When Ga5InP2Sb4 in P3m1, no. 156 is calculated with MACE-MPA-0 (machine-learned potential), the single-crystal elastic constant C44 is 21.72 GPa, the isotropic Poisson ratio (VRH) is 0.298, the estimated Vickers hardness (empirical correlation) is 3.728 GPa, the aggregate compressional wave velocity VP is 4.128 km/s, the transverse wave speed cT in a polycrystalline solid is 2.214 km/s and the elastic-constant Debye temperature TD is 242.9 K. We ran PET-MAD-S 1.6 (machine-learned potential) on Ta6Sn2As in P-62m and found that its single-crystal elastic constant C44 is 77.80 GPa, its isotropic Poisson ratio (VRH) is 0.324, its aggregate compressional wave velocity VP is 4.155 km/s, its transverse wave speed cT in a polycrystalline solid is 2.120 km/s and its elastic-constant Debye temperature TD is 268.1 K. When Ta2CrAg in P4/mmm is calculated with MACE-MPA-0 (machine-learned potential) (remark: doubtful: it relaxed to a cell whose proportions differ from the given one's by over 8%), the single-crystal elastic constant C44 is 55.26 GPa, the isotropic Poisson ratio (VRH) is 0.324, the aggregate compressional wave velocity VP is 3.794 km/s, the transverse wave speed cT in a polycrystalline solid is 1.935 km/s and the elastic-constant Debye temperature TD is 253.1 K. We ran SevenNet-l3i5 (machine-learned potential) on LiRuO3 in R-3c and found that its single-crystal elastic constant C44 is 57.12 GPa, its isotropic Poisson ratio (VRH) is 0.350, its aggregate compressional wave velocity VP is 6.961 km/s, its transverse wave speed cT in a polycrystalline solid is 3.346 km/s and its elastic-constant Debye temperature TD is 517.6 K.